Compound, System, Functional, Remark, Segregation energy relative to the most stable site in bulk NiAl (negative if bound) [eV]
C_i at the 52.2° Σ75 (3 -4 0)/(2 -11 10) asymmetric GB in NiAl (CsCl type), "site ranked 14 of 108 from the most stable by a learned potential, 0.81 solute atoms per nm²", RPBE, not checked against measurements; may depend on the cell's size, -1.34